Computed values

## CaCuO2 [P4/mmm, no. 123], start: r²SCAN
spin-polarised G0W0@r2SCAN results
margin from the conduction edge up to the lowest empty d level by G0W0 from r2SCAN: 0.00 eV

## ilmenite NiTiO3 [R-3], start: r²SCAN
spin-polarised G0W0@r2SCAN results
margin from the conduction edge up to the lowest empty d level by G0W0 from r2SCAN: 0.00 eV